Calculated properties

## Ni3Ta on amorphous Al2O3
DFT-r2SCAN results
remark: a learned potential made the glass
work function of the parted electrode: 4.376 eV
unrelaxed work of separation: 1.814 J/m²

## PtS2 (0001) covered by Na2PtO2 (011)
r2SCAN+rVV10 with HSE06 band edges results
valence offset (film less substrate): 0.02 eV
conduction offset (film less substrate): 2.00 eV

## Ru (0001) on a N-terminated ε-Fe2N-structured Ta2N (11−21) substrate
r2SCAN+rVV10 results
spacing: 1.54 Å

## Al on the shared Ge/Si sublattice at the interface of PtSi(110) with Si0.5Ge0.5(111), 0.63×10¹⁴ cm⁻²
DFT-r2SCAN results
remark: the Fermi level reaches a band edge; an idealized interface; this method failed its lab check
shift of the electron barrier (doped less clean): -0.01 eV

## amorphous SiO2/largely crystalline HfO2 with an oxide layer of 75% Nb and 25% Ga
r2SCAN with HSE06's opening results
remark: a learned potential made the glass
calculated slab gap: 4.216 eV

## Zn (0001) on a rhombohedral perovskite-structured LaAlO3 (11−20) substrate
r2SCAN+rVV10 with HSE06 band edges results
electron barrier: 1.10 eV

## ScAlN2 (010) [wurtzite (10-10)] covered by K2PdCl4 (111)
r2SCAN+rVV10 with HSE06 band edges results
valence offset (film less substrate): -1.86 eV
conduction offset (film less substrate): -3.03 eV

## substitutional As on the Ge site at the TiGe2(010)/Ge(001) interface, 1.24×10¹⁴ cm⁻²
DFT-HSE06 results
remark: an idealized interface; the same calculation in r2SCAN failed its lab check
electron barrier: 0.59 eV
hole barrier: 0.16 eV

## Al0.4375Ga0.5625As0.5P0.5/GaAsP (P content 56.25%) interface on a (001) GaAs0.4375P0.5625 substrate
HSE06 + SOC results
electron barrier from the first layer into the second: 0.217 eV
hole barrier from the first layer into the second: -0.211 eV
calculated first layer's gap: 2.017 eV
calculated second layer's gap: 2.023 eV

## TaAs (101)/1T'-MoTe2 (001) stack
r2SCAN+rVV10 results
work of separation: 0.97 J/m²
shortest distance across: 2.70 Å
contact potential: -0.30 eV

## Al3Sc (111) on a fluorite-structured SrF2 (111) substrate
r2SCAN+rVV10 results
remark: this method failed a lab check: a work of adhesion's change between two substrates
work of separation: 0.49 J/m²
work of adhesion (at most twice the metal's surface energy): 0.49 J/m²
contact angle: 133 degrees

## P-4m2 Ga2AsP(112) [zincblende (110)] on R-3m TlSbTe2(10-14)
r2SCAN+rVV10 results
work of separation: 0.41 J/m²
shortest distance across: 2.63 Å
interface dipole: 0.65 eV